DFT results

r²SCAN run on Mg4TeSe3 (space group Pmn21), (100) surface finished: specific surface energy = 0.5 J/m2
r²SCAN run on zirconium titanium oxide ZrTi₂O (space group Cmmm) finished: formation enthalpy = -1.6 eV per atom
HSE06 run on rhombohedral BaTiO3 (space group R3m) finished: magnetic moment per atom = 0.0 μB/atom
r²SCAN run on La3BiS6 (space group R-3) finished: magnetic moment per atom = 0.0 μB/atom
r²SCAN run on SmCrB4 (space group Pbam), no spin finished: ρ = 6.73 g cm⁻³
r²SCAN run on beryllium tungsten oxide Be₄WO₇ (space group F-43m) finished: magnetic moment per atom = 0.0 μB/atom
r²SCAN run on GeOPr (space group R-3m), (01-15)-oriented surface finished: specific surface energy = 0.9 J/m2
HSE06 run on BaLaInO4 (space group Pca21) finished: volume per atom = 16 Å³/atom
r²SCAN run on dysprosium copper germanide DyCuGe (space group P6₃mc) finished: volume per atom = 19 Å³/atom
r²SCAN run on tetragonal CoLa₂O₄ (space group I4/mmm) finished: computed direct band gap = 0.63 eV
r2SCAN with independent particles and HSE06's gap, at 589 nm run on Al2V4O9 (space group P-3c1) finished: Δn at 589 nm (for hν < direct E_g) = 2.094, index of refraction at λ = 589 nm (if hν is below the direct bandgap) = 3.48
r²SCAN run on CaO₆TeZr (space group P312) finished: magnetic moment per atom = 0.0 μB/atom